First-principles data

crystal & symmetry & method & volume per atom [Å^3/atom] \\
\hline
Zn$_{4}$TeSe$_{3}$ & R$\bar{3}$m & rVV10 & 25.1 \\
Mg2Cd8S6TeSe3 & Pm & PBEsol & 26.1 \\